Calculations on an O atom (bonded to 2 In and 2 Zn; 3.21 Å from the defect) at an O vacancy holding one H (charge -1; as H on metal; the missing O was bonded to 1 In and 3 Zn; nearest metals Zn at 2.0 Å, Zn at 2.2 Å, In at 2.2 Å, Zn at 2.4 Å and Zn at 3.2 Å) in amorphous multicomponent oxide with In, Ga and Zn cations in a mole ratio of 2:1:3 with HSE06 on r2SCAN geometries (remark: such values missed their lab check; a learned potential made the glass; it may ionize in a larger cell; metals trap two of the electrons, and in HSE06 such forms are almost never as stable as charge +1) yield a quadrupole coupling C_Q of ¹⁷O of 4.22 MHz. Calculations on an O atom (bonded to 1 Ga and 2 Zn; to 1 Ga and 3 Zn without the defect; 2.98 Å from the defect) at an O vacancy (charge +2; the missing O was bonded to 1 Ga and 2 Zn; nearest metals Ga at 2.3 Å, Zn at 2.4 Å, Zn at 2.9 Å, Ga at 2.9 Å and Ga at 3.1 Å) in non-crystalline Ga-Zn oxide of metal composition Ga:Zn = 1:1 with LAK on r2SCAN geometries (remark: such values missed their lab check; a learned potential made the glass; the sign means little, as η is near 1) yield a quadrupole coupling C_Q of ¹⁷O of 3.43 MHz. With LAK on r2SCAN geometries, we obtain for an O atom (bonded to 2 In and 1 Ga; 3.54 Å from the defect) at interstitial H (charge +1; as a hydroxyl; nearest metals Ga at 2.3 Å, Ga at 2.7 Å, In at 2.7 Å, Ga at 2.8 Å and Ga at 2.9 Å) in amorphous In-Ga oxide (In:Ga = 1:2) (remark: such values missed their lab check; a learned potential made the glass; includes a lasting rearrangement of the glass) a quadrupole coupling C_Q of ¹⁷O of 5.22 MHz. Calculations on an O atom (bonded to 3 In; 2.64 Å from the defect) at interstitial H (charge -1; as H on metal; nearest metals In at 1.8 Å, In at 1.9 Å, In at 3.0 Å, In at 3.5 Å and Zn at 3.6 Å) in non-crystalline In-Zn oxide of metal composition In:Zn = 5:1 with HSE06 on r2SCAN geometries (remark: such values missed their lab check; a learned potential made the glass; usually not the lowest form at this charge) yield a quadrupole coupling C_Q of ¹⁷O of 5.28 MHz. With LAK on r2SCAN geometries, we obtain for an O atom (bonded to 3 In; to 4 In without the defect; 3.01 Å from the defect) at interstitial H (charge -1; as a hydroxyl; nearest metals In at 2.5 Å, Ga at 2.7 Å, In at 2.8 Å, In at 2.8 Å and Ga at 2.9 Å) in non-crystalline In-Ga oxide of metal composition In:Ga = 2:1 (remark: such values missed their lab check; a learned potential made the glass; it may ionize in a larger cell; metals trap two of the electrons, and in HSE06 such forms are almost never as stable as charge +1; includes a lasting rearrangement of the glass) a quadrupole coupling C_Q of ¹⁷O of 4.86 MHz. Calculations on an O atom (bonded to 2 Ga and 1 Zn; to 1 Ga and 3 Zn without the defect; 2.83 Å from the defect) at interstitial H (charge -1; as H on metal; nearest metals Ga at 1.5 Å, Ga at 2.7 Å, Ga at 2.8 Å, Ga at 3.2 Å and Zn at 3.3 Å) in low-density a-InGaZnO₄ (ρ = 5.53 g/cm³) with r2SCAN (remark: such values missed their lab check; a learned potential made the glass; usually not the lowest form at this charge; includes a lasting rearrangement of the glass) yield a quadrupole coupling C_Q of ¹⁷O of 3.18 MHz and a field-gradient asymmetry η of 0.37. Calculations on an O atom (bonded to 1 In and 2 Ga; to 1 In, 2 Ga and 1 Zn without the defect; 2.90 Å from the defect) at an O vacancy holding two H (charge 0; as two H on metals; the missing O was bonded to 2 Ga and 1 Zn; nearest metals Ga at 1.8 Å, Ga at 2.4 Å, Zn at 2.6 Å, Ga at 3.0 Å and Ga at 3.6 Å) in amorphous In-Ga-Zn oxide (In:Ga:Zn = 1:4:1) with HSE06 on r2SCAN geometries (remark: such values missed their lab check; a learned potential made the glass; includes a lasting rearrangement of the glass) yield a quadrupole coupling C_Q of ¹⁷O of -4.52 MHz. Calculations on an O atom (bonded to 4 In; 2.79 Å from the defect) at an O vacancy (charge 0; the missing O was bonded to 4 In; nearest metals In at 1.7 Å, In at 2.0 Å, In at 2.3 Å, In at 2.7 Å and In at 3.4 Å) in amorphous-phase In₂O₃ with HSE06 on r2SCAN geometries (remark: such values missed their lab check; a learned potential made the glass) yield a quadrupole coupling C_Q of ¹⁷O of -1.25 MHz. Calculations on an O atom (bonded to 2 In and 1 Ga at 1.86 to 2.10 Å) in amorphous multicomponent oxide with In, Ga and Zn cations in a mole ratio of 3:2:1 (melt-quench model no. 5, without defects) with r2SCAN (remark: such values missed their lab check; a learned potential made the glass) yield a quadrupole coupling C_Q of ¹⁷O of 5.31 MHz and a field-gradient asymmetry η of 0.42. Calculations on an O atom (bonded to 4 Zn; 3.91 Å from the defect) at interstitial H (charge +1; as a hydroxyl; nearest metals Zn at 2.5 Å, Zn at 2.5 Å, Ga at 2.7 Å, Zn at 2.9 Å and Zn at 3.3 Å) in amorphous Ga-Zn oxide (Ga:Zn = 1:5) with HSE06 on r2SCAN geometries (remark: such values missed their lab check; a learned potential made the glass) yield a quadrupole coupling C_Q of ¹⁷O of 2.43 MHz. With LAK on r2SCAN geometries, we obtain for an O atom (bonded to 1 In and 2 Zn; to 1 In and 3 Zn without the defect; 1.47 Å from the defect) at interstitial H (charge +1; as a hydroxyl; nearest metals Zn at 2.3 Å, Zn at 2.3 Å, Zn at 2.6 Å, Zn at 2.6 Å and Zn at 2.7 Å) in non-crystalline In-Zn oxide of metal composition In:Zn = 1:5 (remark: such values missed their lab check; a learned potential made the glass) a quadrupole coupling C_Q of ¹⁷O of 2.06 MHz. Calculations on an O atom (bonded to 1 In and 2 Ga; 2.58 Å from the defect) at an O vacancy holding one H (charge +1; as H on metal; the missing O was bonded to 1 In and 2 Ga; nearest metals Ga at 1.8 Å, In at 2.3 Å, Ga at 3.0 Å, Ga at 3.6 Å and Ga at 3.7 Å) in amorphous In-Ga oxide (In:Ga = 1:5) with r2SCAN (remark: such values missed their lab check; a learned potential made the glass; includes a lasting rearrangement of the glass) yield a quadrupole coupling C_Q of ¹⁷O of 2.41 MHz and a field-gradient asymmetry η of 0.78.